Q: What does r2SCAN+rVV10 give for an orthorhombic SrCaGe(001)/tetragonal SnO2(100) junction?
A: The W_sep is 2.43 J/m2, the minimum interfacial distance is 1.99 Å and the interface dipole barrier is -3.28 eV.

Q: What does r2SCAN+rVV10 give for a cubic Bi2Ir2O7(111)/rhombohedral Bi2GeTe4(0001) junction (remark: this method failed a lab check: work of separation)?
A: The W_sep is 0.724 J/m2.

Task: estimate the r2SCAN+rVV10 result for a monoclinic AlGa3N4(010) [wurtzite (11-20)]/hexagonal ZnO(11-20) junction.
Answer: W_sep 3.58 J/m2, minimum interfacial distance 1.83 Å and interface dipole barrier 0.132 eV

Q: What does r2SCAN+rVV10 give for a tetragonal Bi2O2Se(101)/tetragonal MgF2(110) junction?
A: The W_sep is 0.404 J/m2, the minimum interfacial distance is 2.06 Å and the interface dipole barrier is -1.46 eV.

Task: estimate the r2SCAN+rVV10 result for a tetragonal CdSiAs2(101)/cubic AlSb(100) junction.
Answer: W_sep 1.08 J/m2, minimum interfacial distance 2.45 Å and interface dipole barrier -0.212 eV

Q: What does r2SCAN+rVV10 give for F-43m AlP(100) on Pnma Sr2Sn(001)?
A: The W_sep is 1.32 J/m2, the minimum interfacial distance is 2.56 Å and the interface dipole barrier is 1.83 eV.

Q: What does r2SCAN+rVV10 give for R-3m Al4C3(0001) on F-43m BAs(111)A, fit 2?
A: The W_sep is 1.41 J/m2, the minimum interfacial distance is 1.76 Å and the interface dipole barrier is -1.03 eV.

Q: What does r2SCAN+rVV10 give for I4/mmm TiH2(101) on P63/mcm Zr5Ge3(0001)?
A: The W_sep is 2.21 J/m2, the minimum interfacial distance is 2.00 Å and the contact potential difference is 0.212 eV.

Task: estimate the r2SCAN+rVV10 result for Fm-3m PbS(100) on P-4m2 InGaAs2(001) [zincblende (100)].
Answer: W_sep 0.765 J/m2, minimum interfacial distance 2.79 Å and interface dipole barrier -0.358 eV

Task: estimate the r2SCAN+rVV10 result for an orthorhombic ZrSi2(021)/trigonal La2O2S(0001) junction (remark: this method failed a lab check: work of separation).
Answer: W_sep 0.988 J/m2

Q: What does r2SCAN+rVV10 give for a hexagonal Re(0001)/orthorhombic PdF4(100) junction (remark: this method failed a lab check: work of separation)?
A: The W_sep is 3.79 J/m2.

Q: What does r2SCAN+rVV10 give for a hexagonal Ti3SiC2(10-12)/cubic ErNiSb(110) junction (remark: this method failed a lab check: work of separation)?
A: The W_sep is 2.22 J/m2.

Q: What does r2SCAN+rVV10 give for a cubic Pt(110)/rhombohedral RbIO3(11-20) junction (remark: this method failed a lab check: work of separation)?
A: The W_sep is 0.898 J/m2.

Q: What does r2SCAN+rVV10 give for a cubic RbAu(110)/cubic RuGe(110) junction?
A: The W_sep is 1.21 J/m2, the minimum interfacial distance is 2.47 Å and the interface dipole barrier is -2.88 eV.

Q: What does r2SCAN+rVV10 give for Cmcm SrSn(010) on I4/mmm Li2CN2(101) (remark: this method failed a lab check: work of separation)?
A: The W_sep is 0.408 J/m2.

Q: What does r2SCAN+rVV10 give for a hexagonal Pm(0001)/cubic Fe(110) junction?
A: The W_sep is 3.29 J/m2, the minimum interfacial distance is 2.68 Å and the contact potential difference is -1.66 eV.